Simulation summary

1. LaTiO$_2$N [I2$_1$2$_1$2$_1$]: r2SCAN volume per atom 12.3 Å³/atom
2. LuRhO$_3$ perovskite: HSE06 net magnetization 0.00 μ_B/atom
3. Er$_6$C$_3$Te$_2$ [P$\bar{3}$m1]: r2SCAN phonon-limited resistivity at room temperature along the most conductive direction (r2SCAN) 69.68 μΩ·cm, r2SCAN electrical resistivity anisotropy ratio (max/min) 6.74, Ziman resistivity ρ$_e$-ph at T = 77 K (r²SCAN) 14.50 μΩ·cm, temperature coefficient of the phonon-limited resistivity at room temperature in r2SCAN 0.386 % per K, Drude transport lifetime τ$_{tr}$ at room temperature 16.2 fs, unscreened plasma frequency ω$_p$ from the r²SCAN functional 1.76 eV
4. KSi3As3 [Pbam]: an independent-particle absorption spectrum (r2SCAN, shifted to G0W0's gap) computed absorption onset relative to the band gap 0.06 eV, birefringence value (Δn) at λ = 589 nm 0.339, index of refraction n for 589 nm light 3.03
5. V4C3 [Cmmm]: isotropic Eliashberg theory in r2SCAN superconducting critical temperature T$_c$ from the isotropic Eliashberg equations 2.4 K
6. Ho$_5$GaS$_4$ [I4/m]: r2SCAN (remark: 4f moments left out) net magnetization 0.00 μ_B/atom
7. Ca$_2$V$_2$O$_7$ [P$\bar{1}$]: r2SCAN+rVV10 ρ 3.45 g cm⁻³, decomposition energy (negative if stable) -43 meV/atom, E$_{coh}$ per atom 6.17 eV/atom
8. Sc$_3$O$_2$N [Immm]: r2SCAN bulk modulus B$_0$ 197 GPa
9. Mg$_2$TaN$_3$ [Cmc2$_1$]: HSE06 volume per atom 13.2 Å³/atom
10. PrAsTe [Pnma]: r2SCAN modulus of elasticity in shear 40 GPa, Young's modulus E 100 GPa
11. SrTiTeO$_6$ [P312], temperature: 300: r2SCAN lattice thermal conductivity along [001] at room temperature obtained by solving the BTE with r2SCAN force constants 4.18 W/(m K)
12. scheelite SrWO$_4$: Boltzmann equation in r2SCAN off-diagonal share of κ$_{lat}$ at room temperature with the r2SCAN meta-GGA 8.10 %, max-to-min anisotropy ratio of the phonon thermal conductivity at room temperature from r²SCAN BTE calculations 1.05, smallest eigenvalue of the κ$_L$ tensor at room temperature (r2SCAN-BTE) 3.01 W/(m K), mean relative phonon linewidth at room temperature (r2SCAN) 2.2 %, r2SCAN BTE lattice thermal conductivity at room temperature, averaged over x, y and z 3.11 W/(m K); vs expt.: thermal conductivity = 3 W/(m K) (single crystal, 298 K)
13. Tm$_4$GaS$_2$ [Cmcm]: r2SCAN formation energy -1.51 eV/atom
14. Sc$_4$Ni$_3$Ga (11$\bar{2}$0) [R$\bar{3}$m], nonmagnetic calculation: r2SCAN workfunction 3.63 eV
15. ordered Mg$_{0.5}$Cd$_{0.25}$Zn$_{0.25}$S (010) [Pmn2$_1$]: r2SCAN γ$_{surf}$ 0.47 J m⁻²
16. CuMn$_2$S$_4$ [Fd$\bar{3}$m]: r2SCAN volume per atom 17.3 Å³/atom
17. HfZn4 [Imma]: r2SCAN volume per atom 15.6 Å³/atom
18. CaP [Fm$\bar{3}$m]: r2SCAN formation energy -0.82 eV/atom
19. GdTaB4 [P6/mmm], (10-12) surface: r2SCAN workfunction 3.67 eV
20. Er2Ni2Sn [P4/mbm]: r2SCAN rms electron velocity at the Fermi level 4.86 10⁵ m/s
21. Al5Sb3Te3 [Pmm2]: r2SCANh formation energy -0.43 eV/atom
22. thortveitite-type In$_2$Ge$_2$O$_7$ [C2/m]: r2SCAN CB to CB+1 separation ΔE at the CBM k-point 4.59 eV, minimum VB1–VB2 splitting over states near the VBM 0.02 eV, minimum eigenvalue of the hole effective-mass tensor 1.54 m₀, highest hole effective mass in any crystal direction 7.30 m₀, splitting between the spin-up and spin-down valence band maxima 0.00 eV, VB1–VB2 splitting at the VBM 0.38 eV
23. Ba$_3$As$_2$P (11$\bar{2}$1) [P$\bar{6}$2m]: r2SCAN+rVV10 (remark: may be polar) γ$_{surf}$ 0.76 J m⁻²
24. Al2BiAs [I-42d]: HSE06+D3 computed band gap E$_g$ 1.49 eV